formula  symmetry  case  functional  result
HfOS  P2_13, no. 198  temperature: 300, carriers: holes, doping: 19  r2SCAN  AMSET hole mobility along the second-best axis at 300 K 35 cm2/V·s; Fröhlich scattering fraction for holes in the impurity-free crystal at 300 K 91 %; 1/τ_POP (holes, pure crystal, 300 K) 39.7 per ps; hole mobility at p = 10¹⁹ cm⁻³ and 300 K (AMSET) 38 cm2/V·s; AMSET electrical conductivity at 300 K for a hole concentration of 10¹⁹ cm⁻³ 60 S/cm; peak thermoelectric power factor (PF) for holes along the most favorable axis calculated with AMSET at 300 K 21.9 μW/(cm K²)
Li13Cr3Mn2Si10HF10  P4mm  -  r2SCAN  mean atomic volume 10 A^3/atom